First-principles data

Formula	Symmetry	Method	Volume per atom [Å³/atom]
InPt2Ba	R-3m	DFT-HSE06	26.0